Q: What does PBEsol+DMFT give for a substitutional Ni impurity at the Cu site (Ni_Cu) in MgCu2SiSe4 (Pmn21) (1 in 8)?
A: The largest lasting moment of a d shell in the paramagnet is 0.951 μB and the largest instantaneous moment of a d shell is 1.033 μB.

Q: What does PBEsol+DMFT give for Ni5Si (Pmmn)?
A: The largest lasting moment of a d shell in the paramagnet is 0.150 μB and the largest instantaneous moment of a d shell is 1.017 μB.

Task: estimate the PBEsol+DMFT result for Pt6Ni5P (Immm).
Answer: largest lasting moment of a d shell in the paramagnet 0.484 μB, largest instantaneous moment of a d shell 1.057 μB and mass enhancement of the quasiparticles 2.028

Task: estimate the PBEsol+DMFT result for La2CoPt3Ge4 (C222).
Answer: largest lasting moment of a d shell in the paramagnet 0.779 μB and largest instantaneous moment of a d shell 1.555 μB

Task: estimate the PBEsol+DMFT result for Pd2As3N (P21).
Answer: largest lasting moment of a d shell in the paramagnet 0.011 μB, largest instantaneous moment of a d shell 0.841 μB and mass enhancement of the quasiparticles 1.012

Task: estimate the PBEsol+DMFT result for Hf3Ti2NbCoSb2 (Amm2).
Answer: largest lasting moment of a d shell in the paramagnet 0.227 μB, largest instantaneous moment of a d shell 1.770 μB and mass enhancement of the quasiparticles 1.182

Q: What does PBEsol+DMFT give for SrVZnF6 (11-20) (P312) (10.8 Å film)?
A: The largest lasting moment of a d shell in the paramagnet is 2.991 μB and the largest instantaneous moment of a d shell is 3.019 μB.

Task: estimate the PBEsol+DMFT result for cobalt monoboride (Pnma).
Answer: largest lasting moment of a d shell in the paramagnet 0.055 μB, largest instantaneous moment of a d shell 1.401 μB and mass enhancement of the quasiparticles 1.287

Q: What does PBEsol+DMFT give for a neutral O vacancy defect (Vac_O) (next to 1 Ta and 1 Ti) in Sr3Ta2TiO9 (P-3m1) (30-atom cell)?
A: The largest lasting moment of a d shell in the paramagnet is 0.658 μB and the largest instantaneous moment of a d shell is 1.496 μB.

Task: estimate the PBEsol+DMFT result for a neutral Y-on-In antisite defect (Y_In) (12-fold site) in YFeIn5 (P4/mmm) (28-atom cell).
Answer: largest lasting moment of a d shell in the paramagnet 1.630 μB and largest instantaneous moment of a d shell 2.209 μB

Q: What does PBEsol+DMFT give for Ir5CoAl4 (P4/mmm)?
A: The largest lasting moment of a d shell in the paramagnet is 1.824 μB and the largest instantaneous moment of a d shell is 2.012 μB.

Task: estimate the PBEsol+DMFT result for Ti4Co (I4/m).
Answer: largest lasting moment of a d shell in the paramagnet 0.208 μB, largest instantaneous moment of a d shell 1.669 μB and mass enhancement of the quasiparticles 1.242

Q: What does PBEsol+DMFT give for LiTiSi2O6 clinopyroxene (C2/c)?
A: The largest lasting moment of a d shell in the paramagnet is 0.940 μB and the largest instantaneous moment of a d shell is 1.325 μB.

Q: What does PBEsol+DMFT give for triclinic magnesium pyrovanadate?
A: The largest lasting moment of a d shell in the paramagnet is 0.075 μB and the largest instantaneous moment of a d shell is 1.468 μB.

Task: estimate the PBEsol+DMFT result for Cu substituting for Ta in Ba2LaTaO6 (R-3) (1 in 4).
Answer: largest lasting moment of a d shell in the paramagnet 0.000 μB and largest instantaneous moment of a d shell 0.945 μB

Task: estimate the PBEsol+DMFT result for Co2Zn2SnGe (Amm2).
Answer: largest lasting moment of a d shell in the paramagnet 0.144 μB, largest instantaneous moment of a d shell 1.339 μB and mass enhancement of the quasiparticles 1.296